Computed values

Ca3Pd6Ga2 in Im-3m was studied in DFT-r2SCAN, where its computed band gap equals 0.0 eV.